At the HSE06 (partly with r²SCAN force constants) + T-matrix and Boltzmann transport level, a Bi substitutional on Zn in ZnO (charge +1, no free-carrier scattering, 1e20 defects/cm³) (remark: the same calculation in r2SCAN missed its lab check on dopants that give free carriers; the defect's scattering is probably a little low; the longest shear waves are probably too slow) shows an average rate of phonon scattering by defects at 0.5 THz of 0.58 ns⁻¹ and an average rate of phonon scattering by defects at 1 THz of 23 ns⁻¹.
According to HSE06 (partly with r²SCAN force constants) + T-matrix and Boltzmann transport, Y on Ga's site in β-Ga2O3 (space group C2/m) (octahedral Ga site, neutral, 1e20 defects/cm³) (remark: the same calculation in r2SCAN missed its lab check) has an average rate of phonon scattering by defects at 1.5 THz of 1.6 ns⁻¹, an average rate of phonon scattering by defects at 2 THz of 9.6 ns⁻¹, an average rate of phonon scattering by defects at 3 THz of 67 ns⁻¹, an average rate of phonon scattering by defects at 4 THz of 70 ns⁻¹ and an average rate of phonon scattering by defects at 6 THz of 46 ns⁻¹.
At the r²SCAN + T-matrix and Boltzmann transport level, a K substitutional on Al in alpha-Al2O3 (space group R-3c) (charge -2, K relaxed off the site, no free-carrier scattering, 1e20 defects/cm³) (remark: this method missed its lab check on dopants that give free carriers; the defect's scattering is probably a little low) shows an average rate of phonon scattering by defects at 2 THz of 1.1 ns⁻¹, an average rate of phonon scattering by defects at 3 THz of 6.5 ns⁻¹, an average rate of phonon scattering by defects at 4 THz of 47 ns⁻¹, an average rate of phonon scattering by defects at 6 THz of 190 ns⁻¹, an average rate of phonon scattering by defects at 8 THz of 180 ns⁻¹ and an average rate of phonon scattering by defects at 12 THz of 230 ns⁻¹.
According to PBEsol (partly with r²SCAN force constants) + T-matrix and Boltzmann transport, a Pt substitutional on Si in 4H-SiC (4H polytype, hexagonal (h) Si site, charge +2, no free-carrier scattering, 1e20 defects/cm³) (remark: the same calculation in r2SCAN missed its lab check on dopants that give free carriers; the defect's scattering is probably a little low; from a small supercell, whose images affect the defect strongly) has an average rate of phonon scattering by defects at 2 THz of 8.3 ns⁻¹, an average rate of phonon scattering by defects at 3 THz of 730 ns⁻¹, an average rate of phonon scattering by defects at 4 THz of 160 ns⁻¹, an average rate of phonon scattering by defects at 6 THz of 52 ns⁻¹, an average rate of phonon scattering by defects at 8 THz of 74 ns⁻¹ and an average rate of phonon scattering by defects at 12 THz of 100 ns⁻¹.
According to r²SCAN + T-matrix and Boltzmann transport, interstitial B in MgO (charge +3, no free-carrier scattering, 1e20 defects/cm³) (remark: this method missed its lab check on dopants that give free carriers; the defect's scattering is probably a little low) has an average rate of phonon scattering by defects at 2 THz of 7.1 ns⁻¹, an average rate of phonon scattering by defects at 3 THz of 37 ns⁻¹, an average rate of phonon scattering by defects at 4 THz of 110 ns⁻¹, an average rate of phonon scattering by defects at 6 THz of 240 ns⁻¹, an average rate of phonon scattering by defects at 8 THz of 230 ns⁻¹ and an average rate of phonon scattering by defects at 12 THz of 290 ns⁻¹.
At the r²SCAN + T-matrix and Boltzmann transport level, a P substitutional on Ge in zinc-blende Ge0.5Si0.5 (ordered model, charge +1, no free-carrier scattering, 1e20 defects/cm³) (remark: this method missed its lab check on dopants that give free carriers; the real, disordered material conducts heat much less well) shows an average rate of phonon scattering by defects at 0.5 THz of 0.0035 ns⁻¹, an average rate of phonon scattering by defects at 1 THz of 0.056 ns⁻¹, an average rate of phonon scattering by defects at 1.5 THz of 0.30 ns⁻¹, an average rate of phonon scattering by defects at 2 THz of 1.1 ns⁻¹, an average rate of phonon scattering by defects at 3 THz of 15 ns⁻¹ and an average rate of phonon scattering by defects at 4 THz of 53 ns⁻¹.
At the HSE06 (partly with r²SCAN force constants) + T-matrix and Boltzmann transport level, interstitial Cu in zinc-blende BP (charge +1, no free-carrier scattering, 1e20 defects/cm³) (remark: the same calculation in r2SCAN missed its lab check on dopants that give free carriers) shows an average rate of phonon scattering by defects at 1.5 THz of 0.23 ns⁻¹, an average rate of phonon scattering by defects at 2 THz of 0.98 ns⁻¹, an average rate of phonon scattering by defects at 3 THz of 16 ns⁻¹, an average rate of phonon scattering by defects at 4 THz of 590 ns⁻¹, an average rate of phonon scattering by defects at 6 THz of 43 ns⁻¹ and an average rate of phonon scattering by defects at 8 THz of 56 ns⁻¹.
According to HSE06 (partly with r²SCAN force constants) + T-matrix and Boltzmann transport, a Fe substitutional on In in ZnInGaO4 (space group R3m) (ordered model, neutral, 5 unpaired electrons, 1e20 defects/cm³) (remark: the same calculation in r2SCAN missed its lab check; leaves out scattering by the defect's spin or reorientation; the real, disordered material conducts heat much less well) has an average rate of phonon scattering by defects at 0.5 THz of 0.0059 ns⁻¹, an average rate of phonon scattering by defects at 1 THz of 0.093 ns⁻¹, an average rate of phonon scattering by defects at 1.5 THz of 0.48 ns⁻¹, an average rate of phonon scattering by defects at 2 THz of 1.3 ns⁻¹, an average rate of phonon scattering by defects at 3 THz of 18 ns⁻¹ and an average rate of phonon scattering by defects at 4 THz of 15 ns⁻¹.
According to r²SCAN + T-matrix and Boltzmann transport, As on Ge's site in diamond-cubic Ge (space group Fd-3m) (charge +1, no free-carrier scattering, 1e20 defects/cm³) (remark: this method missed its lab check on dopants that give free carriers) has an average rate of phonon scattering by defects at 0.5 THz of 0.00064 ns⁻¹, an average rate of phonon scattering by defects at 1 THz of 0.014 ns⁻¹, an average rate of phonon scattering by defects at 1.5 THz of 0.12 ns⁻¹, an average rate of phonon scattering by defects at 2 THz of 1.7 ns⁻¹, an average rate of phonon scattering by defects at 3 THz of 2.8 ns⁻¹ and an average rate of phonon scattering by defects at 4 THz of 1.0 ns⁻¹.
At the HSE06 (partly with r²SCAN force constants) + T-matrix and Boltzmann transport level, a vacancy on N's site in BN (space group F-43m) (charge +3, no free-carrier scattering, 1e20 defects/cm³) (remark: the same calculation in r2SCAN missed its lab check on dopants that give free carriers; the defect's scattering is probably a little low; a lower structure may have been missed; this charge state may not be the stable one) shows an average rate of phonon scattering by defects at 3 THz of 0.87 ns⁻¹, an average rate of phonon scattering by defects at 4 THz of 2.8 ns⁻¹, an average rate of phonon scattering by defects at 6 THz of 15 ns⁻¹, an average rate of phonon scattering by defects at 8 THz of 51 ns⁻¹, an average rate of phonon scattering by defects at 12 THz of 340 ns⁻¹ and an average rate of phonon scattering by defects at 16 THz of 320 ns⁻¹.
According to HSE06 (partly with r²SCAN force constants) + T-matrix and Boltzmann transport, a H substitutional on P in GaP (charge +2, H relaxed off the site, no free-carrier scattering, 1e20 defects/cm³) (remark: the same calculation in r2SCAN missed its lab check on dopants that give free carriers; the defect's scattering is probably a little low; rough, as an atom is too loosely held to be harmonic) has an average rate of phonon scattering by defects at 0.5 THz of 0.17 ns⁻¹, an average rate of phonon scattering by defects at 1 THz of 3.6 ns⁻¹, an average rate of phonon scattering by defects at 1.5 THz of 34 ns⁻¹, an average rate of phonon scattering by defects at 2 THz of 170 ns⁻¹ and an average rate of phonon scattering by defects at 3 THz of 96 ns⁻¹.
According to PBEsol (partly with r²SCAN force constants) + T-matrix and Boltzmann transport, Li at a substitutional site in C (space group Fd-3m) (charge +1, 2 unpaired electrons, Li relaxed off the site, no free-carrier scattering, 1e20 defects/cm³) (remark: the same calculation in r2SCAN missed its lab check on dopants that give free carriers; leaves out scattering by the defect's spin or reorientation; from a small supercell, whose images affect the defect strongly; rough, as a distortion around the defect is nearly unstable) has an average rate of phonon scattering by defects at 4 THz of 0.80 ns⁻¹, an average rate of phonon scattering by defects at 6 THz of 5.4 ns⁻¹, an average rate of phonon scattering by defects at 8 THz of 27 ns⁻¹, an average rate of phonon scattering by defects at 12 THz of 250 ns⁻¹, an average rate of phonon scattering by defects at 16 THz of 150 ns⁻¹ and an average rate of phonon scattering by defects at 24 THz of 110 ns⁻¹.
At the r²SCAN + T-matrix and Boltzmann transport level, a Ta substitutional on Al in AlN (neutral, 2 unpaired electrons, 1e20 defects/cm³) (remark: this method missed its lab check; leaves out scattering by the defect's spin or reorientation) shows an average rate of phonon scattering by defects at 2 THz of 14 ns⁻¹, an average rate of phonon scattering by defects at 3 THz of 370 ns⁻¹, an average rate of phonon scattering by defects at 4 THz of 290 ns⁻¹, an average rate of phonon scattering by defects at 6 THz of 120 ns⁻¹, an average rate of phonon scattering by defects at 8 THz of 110 ns⁻¹ and an average rate of phonon scattering by defects at 12 THz of 100 ns⁻¹.
At the PBEsol (partly with r²SCAN force constants) + T-matrix and Boltzmann transport level, an O substitutional on As in cubic BAs (space group F-43m) (charge +1, O relaxed off the site, no free-carrier scattering, 1e20 defects/cm³) (remark: the same calculation in r2SCAN missed its lab check on dopants that give free carriers; from a small supercell, whose images affect the defect strongly) shows an average rate of phonon scattering by defects at 1.5 THz of 1.7 ns⁻¹, an average rate of phonon scattering by defects at 2 THz of 5.6 ns⁻¹, an average rate of phonon scattering by defects at 3 THz of 36 ns⁻¹, an average rate of phonon scattering by defects at 4 THz of 110 ns⁻¹, an average rate of phonon scattering by defects at 6 THz of 110 ns⁻¹ and an average rate of phonon scattering by defects at 8 THz of 97 ns⁻¹.
At the HSE06 (partly with r²SCAN force constants) + T-matrix and Boltzmann transport level, a Gd substitutional on In in InP (neutral, 1e20 defects/cm³) (remark: the same calculation in r2SCAN missed its lab check) shows an average rate of phonon scattering by defects at 0.5 THz of 0.12 ns⁻¹, an average rate of phonon scattering by defects at 1 THz of 3.4 ns⁻¹, an average rate of phonon scattering by defects at 1.5 THz of 89 ns⁻¹, an average rate of phonon scattering by defects at 2 THz of 57 ns⁻¹ and an average rate of phonon scattering by defects at 3 THz of 25 ns⁻¹.
At the PBEsol (partly with r²SCAN force constants) + T-matrix and Boltzmann transport level, Ni on In's site in bixbyite In2O3 (space group Ia-3) (S6-symmetric In site, charge +1, no free-carrier scattering, 1e20 defects/cm³) (remark: the same calculation in r2SCAN missed its lab check on dopants that give free carriers; the defect's scattering is probably a little low; the change in the bonds probably reaches beyond the atoms calculated) shows an average rate of phonon scattering by defects at 0.5 THz of 0.028 ns⁻¹, an average rate of phonon scattering by defects at 1 THz of 0.38 ns⁻¹, an average rate of phonon scattering by defects at 1.5 THz of 1.6 ns⁻¹, an average rate of phonon scattering by defects at 2 THz of 4.6 ns⁻¹, an average rate of phonon scattering by defects at 3 THz of 34 ns⁻¹ and an average rate of phonon scattering by defects at 4 THz of 54 ns⁻¹.